Computed values

Task: estimate the HSE06 on r²SCAN geometries result for an O atom (bonded to 2 In and 1 Ga; 3.20 Å from the defect) at interstitial H (charge +1; as a hydroxyl; nearest metals Ga at 2.4 Å, Ga at 2.6 Å, In at 2.7 Å, In at 2.8 Å and Ga at 2.9 Å) in melt-quenched amorphous InGaZnO4 (quench rate 270 K/ps) (remark: such values missed their lab check; a learned potential made the glass; the sign means little, as η is near 1).
Answer: ¹⁷O C_Q 4.69 MHz

Task: estimate the transition-state theory on ωB97M-V//r²SCAN+rVV10 with a CCSD(T) cluster correction result for the etch step (*O)SiF3 + H2O(g) → *OH + SiF3(OH)(g) (H2O breaking the last Si-O back bond; once the site has reacted with 2 HF) on OH-covered amorphous SiO2 (4.1 nm⁻²) (initial Si site coordination: 3 F at 1.57/1.57/1.57 Å + 1 O at 1.59 Å, A_cell = 1.45 nm²) (remark: r2SCAN+rVV10 missed its lab check on barriers; one patch of a glass that a learned potential made; one site of one small amorphous model; the surface is metastable, as it has a lower form).
Answer: log10 of the rate per vacant site in s⁻¹ for barrier crossing from the gas phase, 1 Torr and 250 °C -7.2, log10 of the rate per vacant site in s⁻¹ for barrier crossing from the gas phase, 1 Torr and 600 °C -3.8, log10(k/s⁻¹) from the adsorbed state at 25 °C -14.9, log10(k/s⁻¹) from the adsorbed state at 250 °C -3.4 and log10(k/s⁻¹) from the adsorbed state at 600 °C 2.6

Task: estimate the LDA on r²SCAN+rVV10 geometries result for a free-standing (101) slab of polar orthorhombic (Pca21) HfO2 with 8 cation layers (P_s along c, 1 × (NH2⁻ on the + face, H⁺ on the − face) adsorbed per cell of area 36 Å²) (remark: not checked against measurements; sensitive to the arrangement of H).
Answer: vacuum level of the positively polarized surface relative to the negatively polarized surface 0.26 eV

Q: What does r²SCAN on r²SCAN+rVV10 geometries give for one triplet O2 molecule in Si30C10O55H30 supercell representing OSG (SiCOH) with 1 terminal methyl per 3 Si (lowest-energy site in one cell, centered 2.75 Å from the nearest atom of the pristine glass, shortest contact O–H 2.55 Å) (remark: not checked against measurements; the glass is a bond-switching model; the search can miss sites where the gas takes an electron or reacts)?
A: The insertion energy (from the gas phase, negative when bound) is -0.07 eV.